Relaxed structures from a DFT study of these cases:
- a 2-atom Ni cluster on bare TiC(100)
- a single Ni adatom on bare TiC(100)
- a 3-atom Ni cluster on bare TiC(100)
- a 4-atom Ni cluster on bare TiC(100)
- a 5-atom Ni cluster on bare TiC(100)
- a 6-atom Ni cluster on bare TiC(100)

They can include metastable forms and reference structures, such as a clean host or a free molecule. Learned potentials proposed many of the starting structures, and made any amorphous part.

A slab (C52NiTi52, net moment 0.3 μB), relaxed in r2SCAN+rVV10 with the first 52 atoms held:
105
Lattice="11.0156 0 0 0 11.0156 0 0 0 25" pbc="T T F"
C 0 0 2
Ti 2.118 0.424 2
C 4.237 0.847 2
Ti 6.355 1.271 2
C 8.474 1.695 2
Ti 10.592 2.118 2
C 1.695 2.542 2
Ti 3.813 2.966 2
C 5.932 3.389 2
Ti 8.05 3.813 2
C 10.168 4.237 2
Ti 1.271 4.66 2
C 3.389 5.084 2
Ti 5.508 5.508 2
C 7.626 5.932 2
Ti 9.745 6.355 2
C 0.847 6.779 2
Ti 2.966 7.202 2
C 5.084 7.626 2
Ti 7.202 8.05 2
C 9.321 8.474 2
Ti 0.424 8.897 2
C 2.542 9.321 2
Ti 4.66 9.745 2
C 6.779 10.168 2
Ti 8.897 10.592 2
Ti 0 0 4.16
C 2.118 0.424 4.16
Ti 4.237 0.847 4.16
C 6.355 1.271 4.16
Ti 8.474 1.695 4.16
C 10.592 2.118 4.16
Ti 1.695 2.542 4.16
C 3.813 2.966 4.16
Ti 5.932 3.389 4.16
C 8.05 3.813 4.16
Ti 10.168 4.237 4.16
C 1.271 4.66 4.16
Ti 3.389 5.084 4.16
C 5.508 5.508 4.16
Ti 7.626 5.932 4.16
C 9.745 6.355 4.16
Ti 0.847 6.779 4.16
C 2.966 7.202 4.16
Ti 5.084 7.626 4.16
C 7.202 8.05 4.16
Ti 9.321 8.474 4.16
C 0.424 8.897 4.16
Ti 2.542 9.321 4.16
C 4.66 9.745 4.16
Ti 6.779 10.168 4.16
C 8.897 10.592 4.16
C 0.007 0.012 6.312
Ti 2.124 0.428 6.292
C 4.238 0.844 6.318
Ti 6.351 1.266 6.293
C 8.474 1.695 6.316
Ti 10.596 2.123 6.293
C 1.694 2.545 6.318
Ti 3.808 2.962 6.292
C 5.924 3.377 6.312
Ti 8.049 3.798 6.284
C 10.162 4.247 6.336
Ti 1.261 4.668 6.306
C 3.384 5.084 6.319
Ti 5.49 5.501 6.286
C 7.623 5.928 6.305
Ti 9.738 6.361 6.304
C 0.84 6.782 6.338
Ti 2.966 7.202 6.298
C 5.091 7.623 6.338
Ti 7.209 8.044 6.304
C 9.324 8.477 6.305
Ti 0.442 8.904 6.286
C 2.548 9.321 6.32
Ti 4.67 9.737 6.306
C 6.785 10.158 6.336
Ti 8.899 10.607 6.284
Ti 0.021 0.03 8.389
Ti 4.234 0.843 8.396
Ti 8.474 1.695 8.394
Ti 1.698 2.547 8.396
Ti 5.911 3.359 8.389
Ti 10.164 4.222 8.42
Ti 3.381 5.075 8.396
Ti 7.552 5.824 8.352
Ti 0.863 6.79 8.424
Ti 5.068 7.615 8.424
Ti 9.395 8.581 8.352
Ti 2.551 9.33 8.397
Ti 6.783 10.183 8.42
C 2.127 0.43 8.502
C 6.357 1.255 8.507
C 10.59 2.135 8.507
C 3.804 2.96 8.501
C 8.028 3.788 8.488
C 1.263 4.666 8.506
C 5.487 5.477 8.489
C 2.966 7.202 8.519
C 0.444 8.928 8.489
C 4.668 9.739 8.506
C 8.919 10.617 8.488
C 9.712 6.38 8.665
C 7.235 8.025 8.665
Ni 8.474 7.202 9.979

A slab (C52NiTi52), relaxed in RPBE with the first 52 atoms held:
105
Lattice="11.0156 0 0 0 11.0156 0 0 0 25" pbc="T T F"
C 0 0 2
Ti 2.118 0.424 2
C 4.237 0.847 2
Ti 6.355 1.271 2
C 8.474 1.695 2
Ti 10.592 2.118 2
C 1.695 2.542 2
Ti 3.813 2.966 2
C 5.932 3.389 2
Ti 8.05 3.813 2
C 10.168 4.237 2
Ti 1.271 4.66 2
C 3.389 5.084 2
Ti 5.508 5.508 2
C 7.626 5.932 2
Ti 9.745 6.355 2
C 0.847 6.779 2
Ti 2.966 7.202 2
C 5.084 7.626 2
Ti 7.202 8.05 2
C 9.321 8.474 2
Ti 0.424 8.897 2
C 2.542 9.321 2
Ti 4.66 9.745 2
C 6.779 10.168 2
Ti 8.897 10.592 2
Ti 0 0 4.16
C 2.118 0.424 4.16
Ti 4.237 0.847 4.16
C 6.355 1.271 4.16
Ti 8.474 1.695 4.16
C 10.592 2.118 4.16
Ti 1.695 2.542 4.16
C 3.813 2.966 4.16
Ti 5.932 3.389 4.16
C 8.05 3.813 4.16
Ti 10.168 4.237 4.16
C 1.271 4.66 4.16
Ti 3.389 5.084 4.16
C 5.508 5.508 4.16
Ti 7.626 5.932 4.16
C 9.745 6.355 4.16
Ti 0.847 6.779 4.16
C 2.966 7.202 4.16
Ti 5.084 7.626 4.16
C 7.202 8.05 4.16
Ti 9.321 8.474 4.16
C 0.424 8.897 4.16
Ti 2.542 9.321 4.16
C 4.66 9.745 4.16
Ti 6.779 10.168 4.16
C 8.897 10.592 4.16
C 0.007 0.012 6.34
Ti 2.123 0.428 6.317
C 4.238 0.844 6.346
Ti 6.352 1.266 6.319
C 8.474 1.695 6.343
Ti 10.595 2.124 6.319
C 1.693 2.545 6.346
Ti 3.808 2.962 6.317
C 5.925 3.378 6.34
Ti 8.048 3.8 6.311
Ti 1.261 4.668 6.332
C 3.384 5.084 6.347
Ti 5.492 5.502 6.313
C 7.623 5.928 6.335
Ti 9.738 6.361 6.328
Ti 2.966 7.202 6.324
Ti 7.209 8.044 6.328
C 9.324 8.477 6.335
Ti 0.44 8.904 6.313
C 2.548 9.321 6.347
Ti 4.67 9.738 6.332
Ti 8.899 10.605 6.311
C 10.162 4.247 6.365
C 0.841 6.782 6.367
C 5.091 7.623 6.367
C 6.785 10.158 6.365
Ti 0.02 0.029 8.441
Ti 4.234 0.843 8.449
Ti 8.474 1.695 8.446
Ti 1.697 2.546 8.449
Ti 5.912 3.36 8.441
Ti 3.381 5.074 8.449
Ti 7.557 5.832 8.41
Ti 9.39 8.573 8.41
Ti 2.551 9.331 8.449
Ti 10.164 4.223 8.475
Ti 0.862 6.789 8.48
Ti 5.069 7.616 8.479
Ti 6.784 10.182 8.475
C 2.127 0.429 8.575
C 6.357 1.255 8.582
C 10.59 2.135 8.582
C 3.804 2.96 8.575
C 8.029 3.789 8.559
C 1.264 4.666 8.579
C 5.488 5.478 8.561
C 2.966 7.202 8.594
C 0.444 8.927 8.561
C 4.668 9.739 8.579
C 8.918 10.616 8.559
C 9.713 6.38 8.752
C 7.234 8.025 8.752
Ni 8.474 7.202 10.109

A slab (C52Ni2Ti52, net moment 0.4 μB), relaxed in r2SCAN+rVV10 with the first 52 atoms held:
106
Lattice="11.0156 0 0 0 11.0156 0 0 0 25" pbc="T T F"
C 0 0 2
Ti 2.118 0.424 2
C 4.237 0.847 2
Ti 6.355 1.271 2
C 8.474 1.695 2
Ti 10.592 2.118 2
C 1.695 2.542 2
Ti 3.813 2.966 2
C 5.932 3.389 2
Ti 8.05 3.813 2
C 10.168 4.237 2
Ti 1.271 4.66 2
C 3.389 5.084 2
Ti 5.508 5.508 2
C 7.626 5.932 2
Ti 9.745 6.355 2
C 0.847 6.779 2
Ti 2.966 7.202 2
C 5.084 7.626 2
Ti 7.202 8.05 2
C 9.321 8.474 2
Ti 0.424 8.897 2
C 2.542 9.321 2
Ti 4.66 9.745 2
C 6.779 10.168 2
Ti 8.897 10.592 2
Ti 0 0 4.16
C 2.118 0.424 4.16
Ti 4.237 0.847 4.16
C 6.355 1.271 4.16
Ti 8.474 1.695 4.16
C 10.592 2.118 4.16
Ti 1.695 2.542 4.16
C 3.813 2.966 4.16
Ti 5.932 3.389 4.16
C 8.05 3.813 4.16
Ti 10.168 4.237 4.16
C 1.271 4.66 4.16
Ti 3.389 5.084 4.16
C 5.508 5.508 4.16
Ti 7.626 5.932 4.16
C 9.745 6.355 4.16
Ti 0.847 6.779 4.16
C 2.966 7.202 4.16
Ti 5.084 7.626 4.16
C 7.202 8.05 4.16
Ti 9.321 8.474 4.16
C 0.424 8.897 4.16
Ti 2.542 9.321 4.16
C 4.66 9.745 4.16
Ti 6.779 10.168 4.16
C 8.897 10.592 4.16
C 0.002 0 6.326
Ti 2.12 0.426 6.288
C 4.233 0.849 6.317
Ti 6.351 1.275 6.293
C 8.472 1.698 6.327
Ti 10.593 2.12 6.294
C 1.695 2.543 6.314
Ti 3.811 2.967 6.289
C 5.929 3.389 6.316
Ti 8.05 3.813 6.288
C 10.171 4.237 6.316
Ti 1.273 4.659 6.289
C 3.389 5.083 6.314
Ti 5.506 5.506 6.294
C 7.628 5.929 6.327
Ti 9.748 6.351 6.293
C 0.851 6.777 6.317
Ti 2.964 7.2 6.288
C 5.082 7.626 6.326
Ti 7.205 8.053 6.314
C 9.325 8.471 6.326
Ti 0.428 8.896 6.293
C 2.542 9.321 6.317
Ti 4.656 9.746 6.293
C 6.774 10.171 6.326
Ti 8.895 10.589 6.314
Ti 0.044 0.018 8.399
Ti 4.219 0.86 8.393
Ti 8.473 1.74 8.4
Ti 1.697 2.551 8.393
Ti 5.917 3.388 8.393
Ti 10.183 4.238 8.394
Ti 3.387 5.075 8.393
Ti 7.627 5.886 8.4
Ti 0.865 6.766 8.393
Ti 5.04 7.608 8.399
Ti 9.389 8.429 8.423
Ti 2.542 9.321 8.396
Ti 6.711 10.213 8.423
C 2.115 0.427 8.498
C 6.337 1.28 8.502
C 10.6 2.131 8.504
C 3.808 2.968 8.499
C 8.05 3.813 8.5
C 1.276 4.658 8.499
C 5.5 5.495 8.504
C 9.762 6.346 8.502
C 2.969 7.199 8.498
C 7.182 8.019 8.492
C 0.439 8.887 8.503
C 4.645 9.755 8.503
C 8.917 10.623 8.492
Ni 7.403 8.349 10.209
Ni 8.699 10.291 10.209

A slab (C52Ni2Ti52), relaxed in RPBE with the first 52 atoms held:
106
Lattice="11.0156 0 0 0 11.0156 0 0 0 25" pbc="T T F"
C 0 0 2
Ti 2.118 0.424 2
C 4.237 0.847 2
Ti 6.355 1.271 2
C 8.474 1.695 2
Ti 10.592 2.118 2
C 1.695 2.542 2
Ti 3.813 2.966 2
C 5.932 3.389 2
Ti 8.05 3.813 2
C 10.168 4.237 2
Ti 1.271 4.66 2
C 3.389 5.084 2
Ti 5.508 5.508 2
C 7.626 5.932 2
Ti 9.745 6.355 2
C 0.847 6.779 2
Ti 2.966 7.202 2
C 5.084 7.626 2
Ti 7.202 8.05 2
C 9.321 8.474 2
Ti 0.424 8.897 2
C 2.542 9.321 2
Ti 4.66 9.745 2
C 6.779 10.168 2
Ti 8.897 10.592 2
Ti 0 0 4.16
C 2.118 0.424 4.16
Ti 4.237 0.847 4.16
C 6.355 1.271 4.16
Ti 8.474 1.695 4.16
C 10.592 2.118 4.16
Ti 1.695 2.542 4.16
C 3.813 2.966 4.16
Ti 5.932 3.389 4.16
C 8.05 3.813 4.16
Ti 10.168 4.237 4.16
C 1.271 4.66 4.16
Ti 3.389 5.084 4.16
C 5.508 5.508 4.16
Ti 7.626 5.932 4.16
C 9.745 6.355 4.16
Ti 0.847 6.779 4.16
C 2.966 7.202 4.16
Ti 5.084 7.626 4.16
C 7.202 8.05 4.16
Ti 9.321 8.474 4.16
C 0.424 8.897 4.16
Ti 2.542 9.321 4.16
C 4.66 9.745 4.16
Ti 6.779 10.168 4.16
C 8.897 10.592 4.16
Ti 2.12 0.426 6.314
C 4.233 0.849 6.344
Ti 6.352 1.274 6.32
Ti 10.594 2.12 6.319
C 1.695 2.544 6.342
Ti 3.811 2.967 6.315
C 5.929 3.389 6.343
Ti 8.05 3.813 6.313
C 10.171 4.237 6.343
Ti 1.273 4.659 6.315
C 3.389 5.083 6.342
Ti 5.506 5.507 6.319
Ti 9.748 6.352 6.32
C 0.851 6.777 6.344
Ti 2.964 7.2 6.314
Ti 7.204 8.053 6.345
Ti 0.427 8.895 6.319
C 2.542 9.321 6.344
Ti 4.657 9.746 6.319
Ti 8.895 10.589 6.345
C 0.002 0 6.354
C 8.472 1.698 6.355
C 7.628 5.929 6.355
C 5.082 7.626 6.354
C 9.325 8.472 6.357
C 6.775 10.17 6.357
Ti 4.22 0.86 8.445
Ti 1.698 2.55 8.445
Ti 5.917 3.388 8.445
Ti 10.183 4.238 8.445
Ti 3.386 5.076 8.445
Ti 0.864 6.766 8.445
Ti 2.542 9.321 8.447
Ti 0.045 0.018 8.452
Ti 8.473 1.74 8.453
Ti 7.627 5.886 8.453
Ti 5.039 7.608 8.452
Ti 9.385 8.432 8.485
Ti 6.715 10.21 8.484
C 2.116 0.428 8.57
C 6.337 1.281 8.575
C 10.6 2.131 8.577
C 3.808 2.968 8.572
C 8.05 3.813 8.571
C 1.276 4.658 8.572
C 5.5 5.495 8.577
C 9.763 6.345 8.575
C 2.969 7.199 8.57
C 7.182 8.018 8.568
C 0.44 8.888 8.575
C 4.644 9.754 8.575
C 8.918 10.624 8.568
Ni 7.388 8.323 10.32
Ni 8.713 10.318 10.32

A slab (C52Ni3Ti52, net moment 2.2 μB), relaxed in r2SCAN+rVV10 with the first 52 atoms held:
107
Lattice="11.0156 0 0 0 11.0156 0 0 0 25" pbc="T T F"
C 0 0 2
Ti 2.118 0.424 2
C 4.237 0.847 2
Ti 6.355 1.271 2
C 8.474 1.695 2
Ti 10.592 2.118 2
C 1.695 2.542 2
Ti 3.813 2.966 2
C 5.932 3.389 2
Ti 8.05 3.813 2
C 10.168 4.237 2
Ti 1.271 4.66 2
C 3.389 5.084 2
Ti 5.508 5.508 2
C 7.626 5.932 2
Ti 9.745 6.355 2
C 0.847 6.779 2
Ti 2.966 7.202 2
C 5.084 7.626 2
Ti 7.202 8.05 2
C 9.321 8.474 2
Ti 0.424 8.897 2
C 2.542 9.321 2
Ti 4.66 9.745 2
C 6.779 10.168 2
Ti 8.897 10.592 2
Ti 0 0 4.16
C 2.118 0.424 4.16
Ti 4.237 0.847 4.16
C 6.355 1.271 4.16
Ti 8.474 1.695 4.16
C 10.592 2.118 4.16
Ti 1.695 2.542 4.16
C 3.813 2.966 4.16
Ti 5.932 3.389 4.16
C 8.05 3.813 4.16
Ti 10.168 4.237 4.16
C 1.271 4.66 4.16
Ti 3.389 5.084 4.16
C 5.508 5.508 4.16
Ti 7.626 5.932 4.16
C 9.745 6.355 4.16
Ti 0.847 6.779 4.16
C 2.966 7.202 4.16
Ti 5.084 7.626 4.16
C 7.202 8.05 4.16
Ti 9.321 8.474 4.16
C 0.424 8.897 4.16
Ti 2.542 9.321 4.16
C 4.66 9.745 4.16
Ti 6.779 10.168 4.16
C 8.897 10.592 4.16
C 0.006 0 6.332
Ti 2.121 0.422 6.289
C 4.236 0.847 6.329
Ti 6.352 1.27 6.31
C 8.473 1.699 6.315
Ti 10.595 2.119 6.31
C 1.695 2.544 6.329
Ti 3.814 2.968 6.291
C 5.927 3.392 6.327
Ti 8.048 3.821 6.287
C 10.171 4.241 6.327
Ti 1.272 4.663 6.291
C 3.388 5.086 6.317
Ti 5.504 5.511 6.285
C 7.624 5.934 6.315
Ti 9.746 6.357 6.284
C 0.849 6.78 6.317
Ti 2.966 7.2 6.286
C 5.082 7.623 6.317
Ti 7.2 8.045 6.287
C 9.322 8.469 6.323
Ti 0.428 8.893 6.288
C 2.545 9.318 6.318
Ti 4.657 9.74 6.289
C 6.775 10.166 6.331
Ti 8.897 10.595 6.316
Ti 4.205 0.841 8.403
Ti 8.459 1.766 8.399
Ti 1.727 2.561 8.402
Ti 5.91 3.436 8.398
Ti 10.173 4.287 8.398
Ti 3.384 5.093 8.394
Ti 7.619 5.936 8.391
Ti 0.859 6.78 8.395
Ti 5.074 7.613 8.393
Ti 9.329 8.431 8.392
Ti 2.552 9.305 8.393
Ti 6.736 10.108 8.41
Ti 0.061 10.976 8.412
C 2.13 0.415 8.504
C 6.32 1.284 8.536
C 10.618 2.144 8.536
C 3.802 2.974 8.506
C 8.043 3.842 8.489
C 1.277 4.674 8.504
C 5.502 5.509 8.498
C 9.748 6.356 8.5
C 2.966 7.199 8.499
C 7.191 8.038 8.5
C 0.44 8.89 8.501
C 4.656 9.73 8.5
C 8.911 10.529 8.496
Ni 6.898 1.144 10.255
Ni 10.138 1.793 10.256
Ni 8.825 10.951 10.252

A slab (C52Ni3Ti52, net moment 2.4 μB), relaxed in r2SCAN+rVV10 with the first 52 atoms held:
107
Lattice="11.0156 0 0 0 11.0156 0 0 0 25" pbc="T T F"
C 0 0 2
Ti 2.118 0.424 2
C 4.237 0.847 2
Ti 6.355 1.271 2
C 8.474 1.695 2
Ti 10.592 2.118 2
C 1.695 2.542 2
Ti 3.813 2.966 2
C 5.932 3.389 2
Ti 8.05 3.813 2
C 10.168 4.237 2
Ti 1.271 4.66 2
C 3.389 5.084 2
Ti 5.508 5.508 2
C 7.626 5.932 2
Ti 9.745 6.355 2
C 0.847 6.779 2
Ti 2.966 7.202 2
C 5.084 7.626 2
Ti 7.202 8.05 2
C 9.321 8.474 2
Ti 0.424 8.897 2
C 2.542 9.321 2
Ti 4.66 9.745 2
C 6.779 10.168 2
Ti 8.897 10.592 2
Ti 0 0 4.16
C 2.118 0.424 4.16
Ti 4.237 0.847 4.16
C 6.355 1.271 4.16
Ti 8.474 1.695 4.16
C 10.592 2.118 4.16
Ti 1.695 2.542 4.16
C 3.813 2.966 4.16
Ti 5.932 3.389 4.16
C 8.05 3.813 4.16
Ti 10.168 4.237 4.16
C 1.271 4.66 4.16
Ti 3.389 5.084 4.16
C 5.508 5.508 4.16
Ti 7.626 5.932 4.16
C 9.745 6.355 4.16
Ti 0.847 6.779 4.16
C 2.966 7.202 4.16
Ti 5.084 7.626 4.16
C 7.202 8.05 4.16
Ti 9.321 8.474 4.16
C 0.424 8.897 4.16
Ti 2.542 9.321 4.16
C 4.66 9.745 4.16
Ti 6.779 10.168 4.16
C 8.897 10.592 4.16
C 0.002 0.001 6.315
Ti 2.119 0.422 6.29
C 4.235 0.844 6.315
Ti 6.352 1.266 6.291
C 8.475 1.69 6.322
Ti 10.596 2.113 6.291
C 1.697 2.539 6.316
Ti 3.809 2.962 6.293
C 5.928 3.388 6.33
Ti 8.049 3.816 6.318
C 10.174 4.237 6.331
Ti 1.273 4.659 6.292
C 3.389 5.084 6.328
Ti 5.506 5.507 6.31
C 7.625 5.936 6.311
Ti 9.747 6.355 6.312
C 0.847 6.78 6.328
Ti 2.967 7.205 6.295
C 5.08 7.628 6.325
Ti 7.201 8.057 6.291
C 9.323 8.477 6.326
Ti 0.425 8.899 6.294
C 2.541 9.322 6.315
Ti 4.656 9.748 6.289
C 6.777 10.171 6.314
Ti 8.899 10.594 6.286
Ti 0.011 0.001 8.393
Ti 4.227 0.835 8.393
Ti 8.482 1.655 8.391
Ti 1.705 2.527 8.392
Ti 5.889 3.332 8.409
Ti 10.229 4.199 8.41
Ti 3.36 5.078 8.402
Ti 7.613 5.999 8.4
Ti 0.877 6.796 8.403
Ti 5.064 7.671 8.398
Ti 9.325 8.523 8.397
Ti 2.537 9.33 8.393
Ti 6.772 10.171 8.39
C 2.119 0.42 8.5
C 6.343 1.261 8.499
C 10.608 2.111 8.501
C 3.808 2.951 8.498
C 8.064 3.751 8.495
C 1.283 4.651 8.503
C 5.471 5.52 8.538
C 9.773 6.379 8.54
C 2.955 7.211 8.505
C 7.194 8.08 8.488
C 0.429 8.911 8.503
C 4.654 9.746 8.498
C 8.9 10.593 8.5
Ni 7.982 4.173 10.262
Ni 6.07 5.405 10.265
Ni 9.253 6.061 10.268

A slab (C52Ni3Ti52, net moment 2.4 μB), relaxed in r2SCAN+rVV10 with the first 52 atoms held:
107
Lattice="11.0156 0 0 0 11.0156 0 0 0 25" pbc="T T F"
C 0 0 2
Ti 2.118 0.424 2
C 4.237 0.847 2
Ti 6.355 1.271 2
C 8.474 1.695 2
Ti 10.592 2.118 2
C 1.695 2.542 2
Ti 3.813 2.966 2
C 5.932 3.389 2
Ti 8.05 3.813 2
C 10.168 4.237 2
Ti 1.271 4.66 2
C 3.389 5.084 2
Ti 5.508 5.508 2
C 7.626 5.932 2
Ti 9.745 6.355 2
C 0.847 6.779 2
Ti 2.966 7.202 2
C 5.084 7.626 2
Ti 7.202 8.05 2
C 9.321 8.474 2
Ti 0.424 8.897 2
C 2.542 9.321 2
Ti 4.66 9.745 2
C 6.779 10.168 2
Ti 8.897 10.592 2
Ti 0 0 4.16
C 2.118 0.424 4.16
Ti 4.237 0.847 4.16
C 6.355 1.271 4.16
Ti 8.474 1.695 4.16
C 10.592 2.118 4.16
Ti 1.695 2.542 4.16
C 3.813 2.966 4.16
Ti 5.932 3.389 4.16
C 8.05 3.813 4.16
Ti 10.168 4.237 4.16
C 1.271 4.66 4.16
Ti 3.389 5.084 4.16
C 5.508 5.508 4.16
Ti 7.626 5.932 4.16
C 9.745 6.355 4.16
Ti 0.847 6.779 4.16
C 2.966 7.202 4.16
Ti 5.084 7.626 4.16
C 7.202 8.05 4.16
Ti 9.321 8.474 4.16
C 0.424 8.897 4.16
Ti 2.542 9.321 4.16
C 4.66 9.745 4.16
Ti 6.779 10.168 4.16
C 8.897 10.592 4.16
C 0.006 0 6.33
Ti 2.12 0.422 6.292
C 4.237 0.847 6.327
Ti 6.354 1.27 6.312
C 8.473 1.699 6.312
Ti 10.595 2.119 6.312
C 1.694 2.544 6.327
Ti 3.814 2.968 6.294
C 5.927 3.391 6.325
Ti 8.049 3.82 6.29
C 10.17 4.241 6.325
Ti 1.272 4.662 6.293
C 3.388 5.085 6.314
Ti 5.504 5.511 6.287
C 7.624 5.935 6.313
Ti 9.746 6.357 6.286
C 0.849 6.78 6.314
Ti 2.966 7.2 6.289
C 5.082 7.622 6.314
Ti 7.2 8.044 6.29
C 9.322 8.469 6.321
Ti 0.428 8.892 6.291
C 2.545 9.318 6.315
Ti 4.657 9.741 6.292
C 6.775 10.166 6.329
Ti 8.896 10.595 6.318
Ti 4.207 0.841 8.403
Ti 8.46 1.766 8.401
Ti 1.726 2.56 8.402
Ti 5.91 3.436 8.399
Ti 10.172 4.286 8.398
Ti 3.384 5.093 8.393
Ti 7.619 5.935 8.39
Ti 0.859 6.78 8.393
Ti 5.074 7.613 8.393
Ti 9.329 8.434 8.392
Ti 2.552 9.306 8.393
Ti 6.736 10.109 8.41
Ti 0.06 10.978 8.412
C 2.131 0.414 8.502
C 6.319 1.283 8.536
C 10.62 2.144 8.536
C 3.802 2.974 8.504
C 8.042 3.843 8.488
C 1.277 4.674 8.502
C 5.502 5.508 8.498
C 9.748 6.356 8.499
C 2.967 7.199 8.498
C 7.191 8.039 8.499
C 0.441 8.891 8.5
C 4.655 9.729 8.498
C 8.911 10.53 8.498
Ni 6.904 1.169 10.267
Ni 10.123 1.817 10.267
Ni 8.825 10.962 10.263

A slab (C52Ni3Ti52, net moment 2.2 μB), relaxed in r2SCAN+rVV10 with the first 52 atoms held:
107
Lattice="11.0156 0 0 0 11.0156 0 0 0 25" pbc="T T F"
C 0 0 2
Ti 2.118 0.424 2
C 4.237 0.847 2
Ti 6.355 1.271 2
C 8.474 1.695 2
Ti 10.592 2.118 2
C 1.695 2.542 2
Ti 3.813 2.966 2
C 5.932 3.389 2
Ti 8.05 3.813 2
C 10.168 4.237 2
Ti 1.271 4.66 2
C 3.389 5.084 2
Ti 5.508 5.508 2
C 7.626 5.932 2
Ti 9.745 6.355 2
C 0.847 6.779 2
Ti 2.966 7.202 2
C 5.084 7.626 2
Ti 7.202 8.05 2
C 9.321 8.474 2
Ti 0.424 8.897 2
C 2.542 9.321 2
Ti 4.66 9.745 2
C 6.779 10.168 2
Ti 8.897 10.592 2
Ti 0 0 4.16
C 2.118 0.424 4.16
Ti 4.237 0.847 4.16
C 6.355 1.271 4.16
Ti 8.474 1.695 4.16
C 10.592 2.118 4.16
Ti 1.695 2.542 4.16
C 3.813 2.966 4.16
Ti 5.932 3.389 4.16
C 8.05 3.813 4.16
Ti 10.168 4.237 4.16
C 1.271 4.66 4.16
Ti 3.389 5.084 4.16
C 5.508 5.508 4.16
Ti 7.626 5.932 4.16
C 9.745 6.355 4.16
Ti 0.847 6.779 4.16
C 2.966 7.202 4.16
Ti 5.084 7.626 4.16
C 7.202 8.05 4.16
Ti 9.321 8.474 4.16
C 0.424 8.897 4.16
Ti 2.542 9.321 4.16
C 4.66 9.745 4.16
Ti 6.779 10.168 4.16
C 8.897 10.592 4.16
C 0.002 0.001 6.318
Ti 2.124 0.422 6.3
C 4.241 0.84 6.333
Ti 6.359 1.276 6.289
C 8.479 1.701 6.315
Ti 10.595 2.12 6.29
C 1.695 2.537 6.319
Ti 3.811 2.959 6.295
C 5.933 3.386 6.325
Ti 8.056 3.814 6.293
C 10.169 4.237 6.318
Ti 1.266 4.656 6.295
C 3.383 5.073 6.332
Ti 5.508 5.491 6.295
C 7.625 5.937 6.337
Ti 9.739 6.362 6.299
C 0.84 6.779 6.328
Ti 2.948 7.196 6.296
C 5.079 7.621 6.257
Ti 7.202 8.058 6.298
C 9.315 8.477 6.333
Ti 0.42 8.901 6.296
C 2.544 9.321 6.338
Ti 4.666 9.745 6.297
C 6.781 10.172 6.314
Ti 8.906 10.598 6.291
Ti 5.048 7.576 8.283
Ti -0.001 0.011 8.395
Ti 4.245 0.857 8.417
Ti 8.492 1.71 8.391
Ti 1.686 2.529 8.396
Ti 5.946 3.36 8.398
Ti 10.173 4.231 8.396
Ti 3.348 5.022 8.421
Ti 7.664 5.92 8.416
Ti 0.81 6.775 8.4
Ti 9.329 8.495 8.417
Ti 2.514 9.351 8.418
Ti 6.826 10.236 8.388
C 2.12 0.419 8.504
C 6.371 1.288 8.495
C 10.597 2.12 8.502
C 3.809 2.947 8.512
C 8.062 3.82 8.507
C 1.263 4.646 8.505
C 5.516 5.459 8.523
C 9.739 6.358 8.506
C 2.914 7.19 8.523
C 0.413 8.907 8.517
C 8.911 10.614 8.494
C 7.178 8.097 8.629
C 4.711 9.739 8.632
Ni 5.763 8.643 10.057
Ni 5.458 6.131 10.26
Ni 3.555 7.392 10.261

A slab (C52Ni3Ti52), relaxed in r2SCAN+rVV10 with the first 52 atoms held:
107
Lattice="11.0156 0 0 0 11.0156 0 0 0 25" pbc="T T F"
C 0 0 2
Ti 2.118 0.424 2
C 4.237 0.847 2
Ti 6.355 1.271 2
C 8.474 1.695 2
Ti 10.592 2.118 2
C 1.695 2.542 2
Ti 3.813 2.966 2
C 5.932 3.389 2
Ti 8.05 3.813 2
C 10.168 4.237 2
Ti 1.271 4.66 2
C 3.389 5.084 2
Ti 5.508 5.508 2
C 7.626 5.932 2
Ti 9.745 6.355 2
C 0.847 6.779 2
Ti 2.966 7.202 2
C 5.084 7.626 2
Ti 7.202 8.05 2
C 9.321 8.474 2
Ti 0.424 8.897 2
C 2.542 9.321 2
Ti 4.66 9.745 2
C 6.779 10.168 2
Ti 8.897 10.592 2
Ti 0 0 4.16
C 2.118 0.424 4.16
Ti 4.237 0.847 4.16
C 6.355 1.271 4.16
Ti 8.474 1.695 4.16
C 10.592 2.118 4.16
Ti 1.695 2.542 4.16
C 3.813 2.966 4.16
Ti 5.932 3.389 4.16
C 8.05 3.813 4.16
Ti 10.168 4.237 4.16
C 1.271 4.66 4.16
Ti 3.389 5.084 4.16
C 5.508 5.508 4.16
Ti 7.626 5.932 4.16
C 9.745 6.355 4.16
Ti 0.847 6.779 4.16
C 2.966 7.202 4.16
Ti 5.084 7.626 4.16
C 7.202 8.05 4.16
Ti 9.321 8.474 4.16
C 0.424 8.897 4.16
Ti 2.542 9.321 4.16
C 4.66 9.745 4.16
Ti 6.779 10.168 4.16
C 8.897 10.592 4.16
Ti 7.199 8.047 6.223
C 0.007 0.009 6.313
Ti 2.129 0.425 6.296
C 4.242 0.839 6.334
Ti 6.352 1.279 6.283
C 8.48 1.7 6.311
Ti 10.603 2.12 6.284
C 1.697 2.543 6.315
Ti 3.81 2.965 6.295
C 5.929 3.383 6.327
Ti 8.058 3.789 6.272
C 10.17 4.244 6.33
Ti 1.26 4.66 6.297
C 3.386 5.079 6.328
Ti 5.5 5.503 6.3
C 7.621 5.942 6.319
Ti 9.734 6.367 6.313
C 0.837 6.782 6.335
Ti 2.937 7.196 6.277
C 5.09 7.625 6.321
C 9.307 8.473 6.344
Ti 0.436 8.906 6.285
C 2.544 9.323 6.335
Ti 4.675 9.742 6.315
C 6.784 10.153 6.343
Ti 8.905 10.596 6.291
Ti 0.026 0.043 8.386
Ti 4.225 0.865 8.415
Ti 8.508 1.716 8.385
Ti 1.698 2.54 8.392
Ti 5.918 3.348 8.401
Ti 10.194 4.21 8.407
Ti 3.348 5.048 8.403
Ti 7.652 5.754 8.365
Ti 0.852 6.776 8.416
Ti 4.901 7.587 8.369
Ti 9.441 8.582 8.417
Ti 2.512 9.342 8.411
Ti 6.838 10.314 8.416
C 2.126 0.427 8.503
C 6.376 1.269 8.505
C 10.601 2.125 8.505
C 3.808 2.949 8.509
C 8.053 3.786 8.488
C 1.265 4.658 8.507
C 2.927 7.19 8.499
C 0.421 8.92 8.507
C 8.914 10.614 8.493
C 5.483 5.472 8.604
C 9.721 6.369 8.652
C 4.675 9.728 8.651
C 7.123 7.937 9.346
Ni 6.165 6.496 10.113
Ni 8.583 7.088 10.115
Ni 5.777 8.958 10.115
